First-principles data

1. β-Si3N4(0001) substrate with reactive-site densities of 6.0 NH2/nm² and 6.0 NH/nm², reaction N-Ta(NMe2)4* + NH3 → N-Ta(NH2)(NMe2)3* + HNMe2 (co-reactant's ligand exchange; following N-H* + Ta(NMe2)5 → N-Ta(NMe2)4* + HNMe2; the grafted Ta is bonded to one NH of the surface), 1.50 nm² cell: transition-state theory on rev-vdW-DF2//r2SCAN+rVV10 (remark: r2SCAN+rVV10 missed its lab check on barriers) log10 of the rate coefficient in s⁻¹ for crossing the barrier out of the adsorbed state at 300 °C 3.8, log10 of the rate coefficient in s⁻¹ for crossing the barrier out of the adsorbed state at 400 °C 4.8
2. NO2 adsorbed on bare Cu(111), coverage 1.14 per nm², intact: r2SCAN+rVV10 sum of the net atomic Bader charges over the adsorbate -0.63 e, ΔΦ_ads 0.41 eV, absolute Hirshfeld spin moment of the adsorbate 0.00 μB